Crystal; Symmetry; System; Theory; Remark; Result; experiment
trigonal LaTiO3; P3m1; -; r²SCAN; -; "density of states within about 0.2 eV of the Fermi level 0.416 states/eV per atom; spin polarisation near the Fermi level 100 %; largest spin moment on one atom 0.931 μB"; LaTiO3 (orthorhombic distorted perovskite, Pnma): ordered moment = 0.45 μB (for Ti)
tetragonal IrO2; P42/mnm; (110) biaxial strain, ε = -2%; PBEsol; -; "density of states within about 0.2 eV of the Fermi level 0.464 states/eV per atom; energy relative to the unstrained cell 21.50 meV/atom; mean in-plane stress, positive in tension -16.41 GPa"; -
hexagonal NaZnP; P63mc; same cell size and shape as NaSnP; PBEsol; -; density of states within about 0.2 eV of the Fermi level 0.139 states/eV per atom; -
WTiSe4; P-6m2; -; GFN1-xTB (tight binding); -; density of states within about 0.2 eV of the Fermi level 0.316 states/eV per atom; -
hexagonal GaVS2Se2; P-6m2; -; PBE+D3(BJ); -; "density of states within about 0.2 eV of the Fermi level 0.680 states/eV per atom; spin polarisation near the Fermi level -35.30 %; largest spin moment on one atom 0.872 μB"; -
tetragonal TaTiC2; P4/mmm; at 5 GPa; LDA+SOC; -; "density of states within about 0.2 eV of the Fermi level 0.300 states/eV per atom; mean Fermi velocity 6.824 10⁵ m/s"; -
Zr4ZnPbC2; P-6m2; -; PBE; -; density of states within about 0.2 eV of the Fermi level 0.534 states/eV per atom; -
rhombohedral BVC2; R3m; -; revPBE; -; density of states within about 0.2 eV of the Fermi level 0.094 states/eV per atom; -
orthorhombic Sr2CuO3; Immm; -; PBE; -; density of states within about 0.2 eV of the Fermi level 0.123 states/eV per atom; -
monoclinic WNbMo2; C2/m; -; LDA; -; "density of states within about 0.2 eV of the Fermi level 0.459 states/eV per atom; mean Fermi velocity 7.461 10⁵ m/s"; -
tetragonal HgBiO2; P4mm; -; rVV10; doubtful: it relaxed to a cell whose proportions differ from the given one's by over 8%; "density of states within about 0.2 eV of the Fermi level 1.046 states/eV per atom; mean Fermi velocity 1.456 10⁵ m/s"; -
monoclinic Hf4AgCu; C2/m; uniaxial strain ∥ [001]: -2%; PBEsol; -; "density of states within about 0.2 eV of the Fermi level 0.478 states/eV per atom; energy relative to the unstrained cell 3.083 meV/atom; uniaxial stress, positive in tension -2.659 GPa"; -
HfZrMo2C4; C2/m; -1.6% biaxial strain in the (001) plane; PBEsol; -; "density of states within about 0.2 eV of the Fermi level 0.311 states/eV per atom; energy relative to the unstrained cell 11.11 meV/atom; mean in-plane stress, positive in tension -10.18 GPa"; -
cubic TaMnRuAl; F-43m; (001) biaxial strain, ε = -1%; PBE; -; "density of states within about 0.2 eV of the Fermi level 0.829 states/eV per atom; mean Fermi velocity 2.119 10⁵ m/s; spin polarisation near the Fermi level -87.96 %; largest spin moment on one atom 0.947 μB; energy relative to the unstrained cell 3.199 meV/atom; mean in-plane stress, positive in tension -3.737 GPa"; -
NbMo5; Cmmm; +2% biaxial strain in the (001) plane; RPBE; -; density of states within about 0.2 eV of the Fermi level 0.549 states/eV per atom; -
fluorite-type PtAl2; Fm-3m; -; PBE; -; "density of states within about 0.2 eV of the Fermi level 0.391 states/eV per atom; mean Fermi velocity 9.931 10⁵ m/s; shear modulus (Hill average) 40.71 GPa; Young's modulus (Hill average) 110.6 GPa; elastic constant C11 175.2 GPa; elastic constant C12 107.2 GPa"; -
orthorhombic ordered Ta0.5Nb0.5N; Imm2; -; AM05; -; density of states within about 0.2 eV of the Fermi level 0.078 states/eV per atom; -
TaWSe4; -; ultrathin sheet; r²SCAN; -; density of states within about 0.2 eV of the Fermi level 0.484 states/eV per atom; -
trigonal TiSSe; P-3m1; -; rev-vdW-DF2; -; "density of states within about 0.2 eV of the Fermi level 0.295 states/eV per atom; shear modulus (Hill average) 28.99 GPa; Young's modulus (Hill average) 69.94 GPa; elastic constant C11 127.1 GPa; elastic constant C12 26.30 GPa; elastic constant C13 13.24 GPa"; -
cubic KLaNbRuO6; F-43m; uniaxial strain ∥ [111]: +3%; vdW-DF-cx; -; "density of states within about 0.2 eV of the Fermi level 0.454 states/eV per atom; largest spin moment on one atom 0.004 μB"; -
orthorhombic CoB; Pnma; -; PBE; doubtful; density of states within about 0.2 eV of the Fermi level 0.195 states/eV per atom; -
L10 NiFe; P4/mmm; -; PBE; -; "density of states within about 0.2 eV of the Fermi level 0.633 states/eV per atom; mean Fermi velocity 4.525 10⁵ m/s; spin polarisation near the Fermi level -46.90 %; largest spin moment on one atom 2.653 μB"; Fe0.5Ni0.5 (alloy, Fm-3m): ordered moment = 2.54 μB (single crystal, for Fe, 300 K, disordered, neutron scattering)
L12 AuCu3; Pm-3m; -; PBEsol; -; "density of states within about 0.2 eV of the Fermi level 0.256 states/eV per atom; shear modulus (Hill average) 55.91 GPa; Young's modulus (Hill average) 151.1 GPa; elastic constant C11 213.4 GPa; elastic constant C12 147.9 GPa; elastic constant C44 79.96 GPa"; "C11 = 190.7 GPa (single crystal), C12 = 138.3 GPa (single crystal), C44 = 66.3 GPa (fcc, single crystal, ordered); AuCu3 (fcc, Fm-3m): Young's modulus = 114.74 GPa (polycrystal)"
Hg2PBr; R3m; on the lattice of Hg2PCl; PBE; -; density of states within about 0.2 eV of the Fermi level 0.099 states/eV per atom; -